We ran DFT-PBEsol on randomly placed Ta atoms on W sites in WC (P-6m2) (2.9 per 100 lattice sites, or 6% of the W sites) and found that its closest Ta···Ta contact is 4.06 Å, its closest Ta···W contact is 2.83 Å, its closest Ta···C contact is 2.20 Å, its closest W···W contact is 2.82 Å, its closest W···C contact is 2.17 Å and its closest C···C contact is 2.78 Å.
We ran DFT-PBEsol on randomly distributed substitutional Ta on Al sites in intermetallic RuAl (Pm-3m) (c = 11.8/100 per lattice site, or 24% relative to Al sites only) and found that its closest Ta···Ta contact is 3.04 Å, its closest Ta···Al contact is 2.89 Å, its closest Ta···Ru contact is 2.54 Å, its closest Al···Al contact is 2.92 Å, its closest Al···Ru contact is 2.56 Å and its closest Ru···Ru contact is 2.91 Å.